First-principles data

Compound & Space group & System & Theory & Remark & Electron band mass [m0] & observed \\
\hline
InBN2 & P3m1 & - & DFT-LDA & - & 0.19 & - \\
HfSi3O8 & C222 & - & r2SCAN+D3(BJ)-ATM & - & 1.92 & - \\
pyrochlore Mn₂O₇Sb₂ & - & - & GGA-PBEsol & not the ground state & 1.09 & - \\
ordered Ba₀.₅Sr₀.₅ZrO₃ & Pmm2 & uniaxial strain ∥ [100]: -3% & GGA-PBEsol & - & 0.72 & - \\
GaAs & F-43m & on the lattice of GaP & TASK & - & 0.28 & unstrained GaAs (cubic, F-43m): electron mass = 0.067 m_e (300 K) \\
AlB₂N₃ & Cmc2₁ & (010) biaxial strain, ε = -0.8% & r2SCAN meta-GGA & - & 0.83 & - \\
indium(II) sulfide & P6₃/mmc & in the unit cell of InSe & r2SCAN+rVV10+SOC & - & 0.18 & unstrained InS (orthorhombic, Pnnm): electron mass = 0.4 m_e \\
wurtzite aluminium nitride & P6₃mc & under uniaxial strain of +3% in the [112̄0] direction, other dimensions fixed & GGA-PBEsol & - & 0.29 & - \\
indium gallium aluminum phosphide (InGaAlP₃) & Cm & under uniaxial strain of -4.5% in the [010] direction, other dimensions fixed & GGA-PBE & - & 0.34 & - \\
ordered KTa₀.₅Nb₀.₅O₃ & Fm3̄m & - & SCAN & - & 0.42 & - \\
4H-carborundum & - & - & GLLB-SC & - & 0.36 & electron mass = 0.36 m_e (4H, conductivity) \\
yttrium bismuth indium oxide (YBiIn₂O₆) & P3̄m1 & ε_biax = +4.5% in the (0001) plane, all other strains zero & GGA-PBEsol & - & 0.50 & - \\
ordered Hf₀.₂₅Ti₀.₂₅Zr₀.₅O₂ & I4̄2m & - & GGA-PBE & - & 2.93 & - \\
Ge3Si3N8 & Pm & +0.75% biaxial strain in the (001) plane & r2SCAN meta-GGA & - & 0.36 & - \\
F₅MgSb & P2₁/c & (010) biaxial strain, ε = +1.6% & DFT-LDA & - & 0.87 & - \\
BaPbTi2O6 & Pmm2 & on the lattice of BaPbZr2O6 & r2SCAN meta-GGA & doubtful & 0.98 & - \\